Computed values

Ge3C in P3m1, no. 156, (10-10) biaxial strain, ε = -2.4%
functional: DFT-LDA
N(E) within ~0.2 eV of EF: 0.217 states/eV per atom
average Fermi velocity: 4.462 10⁵ m/s
ΔE vs. the undeformed cell: 12.92 meV atom⁻¹
mean in-plane stress σ∥ (positive = tensile): -5.154 GPa

Sc2SbTe in R3m, no. 160
functional: rSCAN
N(E) within ~0.2 eV of EF: 0.681 states/eV per atom
average Fermi velocity: 2.903 10⁵ m/s